Cd3Mg4S4Se3 [R3m, No. 160]
functional: GGA-PBE
mean electron mass: 0.17 electron masses

NbWO5 [I4mm], at 2 GPa
functional: r²SCAN
density of states within about 0.2 eV of the Fermi level: 0.268 states/eV per atom

Mg2InGaAl2O8 [Pm, No. 6]
functional: MACE-MPA-0 (machine-learned potential)
energy of formation: -2.58 eV per atom

Fe8Co7Ni [P4/mmm, No. 123], at 6 GPa
functional: GGA-PBE
largest spin moment on one atom: 2.781 μB

SnGeO4 [Cmmm, No. 65], -1% biaxial strain in the (001) plane
functional: PET-OMat-S (machine-learned potential)
lowest optical phonon at the zone centre (negative if imaginary): 100.9 cm⁻¹

alpha-dibismuth triselenide
functional: PBE0
calculated band gap: 1.11 eV
expt.: band gap = 0.29 eV

CuNbO3 [R-3c, No. 167], at 6 GPa
functional: GGA-PBEsol
highest zone-centre vibration of the computed cell: 811.2 cm⁻¹

Re3B [Cmcm], at 12 GPa
functional: GGA-PBE
density of states within about 0.2 eV of the Fermi level: 0.554 states/eV per atom

In4S5Se [C2, No. 5]
functional: HSE06@PBE
remark: doubtful: the step to a band edge, which was taken from another method's bands, may not hold here
calculated band gap: 0.77 eV

B20 osmium monosilicide
functional: GGA-PBEsol
lowest optical phonon at the zone centre (negative if imaginary): 119.2 cm⁻¹

Sr2HfTiO6 [Pmm2, No. 25]
functional: SevenNet-0 (machine-learned potential)
remark: without LO-TO splitting
top optical phonon: 744 cm⁻¹

WTaO4 [P-421m]
functional: GGA-PBE
density: 10.11 g/cm³
mean distance to the nearest neighbour: 2.011 Å
lattice constant a: 4.970 Å
lattice constant c: 5.700 Å
mean distance from the Ta site to its 6 nearest neighbours: 2.077 Å